Simulation summary

1. OsMg2TlO6 (space group P1): hybrid DFT (HSE06) formation energy from the elements -1.59 eV per atom
2. Ti2WO7 (space group P21): r²SCAN+rVV10 formation energy from the elements -2.94 eV per atom
3. Sr2ZnGeS5 (space group P21/c): DFT (r2SCAN) formation energy from the elements -1.42 eV per atom
4. BeSn2N2 (space group P63/mmc): r²SCAN+rVV10 formation energy from the elements -0.09 eV per atom
5. Mo2Hf2N (space group P3): DFT (r2SCAN) formation energy from the elements -0.81 eV per atom
6. Ga2PtCoO6 (space group P-1): r²SCAN+U formation energy from the elements -1.53 eV per atom
7. Tc3Mo2La5BaLiO18 (space group P1): hybrid DFT (HSE06) formation energy from the elements -2.62 eV per atom
8. PtNiS2 (space group P42/m): r²SCAN+rVV10 formation energy from the elements -0.49 eV per atom
9. Rh3MnSb4 (space group P21/c): r²SCAN+rVV10 formation energy from the elements -0.44 eV per atom
10. MnRhO5Se (space group P21/c): r²SCAN+U+rVV10 formation energy from the elements -1.26 eV per atom
11. IrRhMn2 (space group P4/mmm): DFT (r2SCAN) formation energy from the elements -0.44 eV per atom
12. GeIr2O7 (space group C2221): r²SCAN+rVV10 formation energy from the elements -1.12 eV per atom
13. In3Sc3N2O2F20 (space group P1): DFT (r2SCAN) formation energy from the elements -2.92 eV per atom
14. HfOH2 (space group Pmmn): DFT (r2SCAN) formation energy from the elements -1.65 eV per atom
15. Zr2(CN2)N2 (space group P-3m1): DFT (r2SCAN) formation energy from the elements -1.28 eV per atom
16. Cr2Se2S (space group C2/c): r²SCAN+rVV10 formation energy from the elements -0.90 eV per atom